Computed values

clean Co(0001), reaction NMe2* + H* → HNMe2 (ligand's removal by adsorbed hydrogen; following HNMe2 → NMe2* + H*), 0.84 nm² cell | r2SCAN+rVV10 | TS distance between the H and N atoms that become bonded 1.51 Å | TS bond length r(H–Co), shortest of 3 bonds broken in the reaction 1.54 Å | TS bond length r(H–Co), longest of 3 bonds broken in the reaction 3.32 Å | transition-state interatomic distance of the N–Co bond broken in the reaction, smaller of two values 2.11 Å | R(N-Co) in the transition-state geometry, longer of the two bonds broken 3.79 Å | lower bound on ν_imag at the transition state 1154 cm⁻¹
β-Si3N4(0001) with 6.0 NH2 and 6.0 NH per nm², reaction Ga-N-H* + Ti(NMe2)4 → Ga-N-Ti(NMe2)3* + HNMe2 (next cycle's ligand exchange; following N-H* + GaMe3 → N-GaMe2* + CH4 and then N-GaMe2* + NH3 → N-GaMe(NH2)* + CH4 and then N-GaMe(NH2)* + NH3 → N-Ga(NH2)2* + CH4; the grafted Ga is bonded to one N and one NH2 of the surface), 1.50 nm² cell | r2SCAN+rVV10 | saddle-point distance R(H···N) of the bond formed in the reaction 1.35 Å | saddle-point distance R(Ti···N) of the bond formed in the reaction 2.34 Å | saddle-point distance R(N···H) of the bond broken in the reaction 1.25 Å | saddle-point distance R(Ti···N) of the bond broken in the reaction 2.42 Å | lower bound on the magnitude of the TS imaginary frequency 1041 cm⁻¹
hydroxylated m-HfO2(-111) (2.3 terminal OH nm⁻², 2.3 bridging OH nm⁻²), reaction O-H* + W(NtBu)2(NMe2)2 → O-W(NtBu)2(NMe2)* + HNMe2 (first ligand exchange), 1.31 nm² cell | r2SCAN+rVV10 | TS distance between the H and N atoms that become bonded 1.19 Å | TS distance between the W and O atoms that become bonded 2.11 Å | R(O-H) in the transition-state geometry, bond broken 1.28 Å | R(W-N) in the transition-state geometry, bond broken 2.13 Å | lower bound on ν_imag at the transition state 187 cm⁻¹
amorphous SiO2 with 4.1 OH per nm², reaction O-H* + Ta(NMe2)5 → O-Ta(NMe2)4* + HNMe2 (first ligand exchange), 1.45 nm² cell | r2SCAN+rVV10 (remark: one patch of a glass that a learned potential made) | saddle-point distance R(H···N) of the bond formed in the reaction 1.36 Å | saddle-point distance R(Ta···O) of the bond formed in the reaction 3.25 Å | saddle-point distance R(O···H) of the bond broken in the reaction 1.14 Å | saddle-point distance R(Ta···N) of the bond broken in the reaction 2.19 Å | lower bound on the magnitude of the TS imaginary frequency 390 cm⁻¹